BaSr2(AsO4)2 (space group R-3m), positive charge carriers (holes) / r2SCAN+SOC (remark: The holes are so heavy that they may hop rather than move in bands, which the calculation assumes) / peak relaxation-time-normalized power factor at 300 K 16 ×10¹⁰ W/(m K² s) / peak relaxation-time-normalized power factor at 600 K 19 ×10¹⁰ W/(m K² s) / peak relaxation-time-normalized power factor at 900 K 20 ×10¹⁰ W/(m K² s)
Rb2AgAsS4 (space group P-1), n-type conduction / HSE06+SOC / maximum S²σ/τ at 300 K for abs(S) ≥ 100 μV/K 3.3 ×10¹⁰ W/(m K² s)
Ag3P11 (space group Cm), n-type conduction / r2SCAN+SOC (remark: The undoped crystal's own electrons and holes change the coefficient by 10 μV/K or more up to 10¹⁸ per cm³ at 900 K, and the second set's often at heavier doping and lower temperature too. Those values hang on the gap, and on giving electrons and holes the same relaxation time. r2SCAN usually makes a gap too narrow. HSE06 gives these bands a gap of 1.44 eV) / peak relaxation-time-normalized power factor at 300 K 14 ×10¹⁰ W/(m K² s) / peak relaxation-time-normalized power factor at 600 K 29 ×10¹⁰ W/(m K² s) / peak relaxation-time-normalized power factor at 900 K 39 ×10¹⁰ W/(m K² s)
Ag2Sc2ZrS6 (space group P-31m), holes / HSE06+SOC / peak relaxation-time-normalized power factor at 300 K 33 ×10¹⁰ W/(m K² s) / peak relaxation-time-normalized power factor at 600 K 65 ×10¹⁰ W/(m K² s) / peak relaxation-time-normalized power factor at 900 K 91 ×10¹⁰ W/(m K² s)
GaAlN2 (space group P3m1), n-type conduction / r2SCAN+SOC / peak relaxation-time-normalized power factor at 300 K 2.0 ×10¹⁰ W/(m K² s) / peak relaxation-time-normalized power factor at 600 K 5.6 ×10¹⁰ W/(m K² s) / peak relaxation-time-normalized power factor at 900 K 10 ×10¹⁰ W/(m K² s)
Ag2MgSnSe4 (space group I-42m), n-type conduction / HSE06+SOC / peak relaxation-time-normalized power factor at 300 K 1.5 ×10¹⁰ W/(m K² s) / peak relaxation-time-normalized power factor at 600 K 4.0 ×10¹⁰ W/(m K² s) / peak relaxation-time-normalized power factor at 900 K 8.0 ×10¹⁰ W/(m K² s)
BaSnS3 (space group Pnma), holes / HSE06+SOC / peak relaxation-time-normalized power factor at 300 K 14 ×10¹⁰ W/(m K² s) / peak relaxation-time-normalized power factor at 600 K 26 ×10¹⁰ W/(m K² s) / peak relaxation-time-normalized power factor at 900 K 35 ×10¹⁰ W/(m K² s)
Ge7Si9 (space group P1), n-type conduction / HSE06+SOC / peak relaxation-time-normalized power factor at 300 K 15 ×10¹⁰ W/(m K² s) / peak relaxation-time-normalized power factor at 600 K 35 ×10¹⁰ W/(m K² s) / peak relaxation-time-normalized power factor at 900 K 65 ×10¹⁰ W/(m K² s)
Ba3Bi2TeO9 (space group P-3c1), positive charge carriers (holes) / HSE06+SOC / peak relaxation-time-normalized power factor at 300 K 17 ×10¹⁰ W/(m K² s) / peak relaxation-time-normalized power factor at 600 K 25 ×10¹⁰ W/(m K² s) / peak relaxation-time-normalized power factor at 900 K 29 ×10¹⁰ W/(m K² s)
CuSbAs2 (space group I-42d), electrons / HSE06+SOC / peak relaxation-time-normalized power factor at 300 K 13 ×10¹⁰ W/(m K² s) / peak relaxation-time-normalized power factor at 600 K 44 ×10¹⁰ W/(m K² s) / peak relaxation-time-normalized power factor at 900 K 80 ×10¹⁰ W/(m K² s)
Sr2AgO2F (space group R-3m), holes / HSE06+SOC / peak relaxation-time-normalized power factor at 300 K 27 ×10¹⁰ W/(m K² s) / peak relaxation-time-normalized power factor at 600 K 36 ×10¹⁰ W/(m K² s) / peak relaxation-time-normalized power factor at 900 K 39 ×10¹⁰ W/(m K² s)
SrCa5S6 (space group C2/m), positive charge carriers (holes) / HSE06+SOC / maximum S²σ/τ at 300 K for abs(S) ≥ 100 μV/K 8.1 ×10¹⁰ W/(m K² s)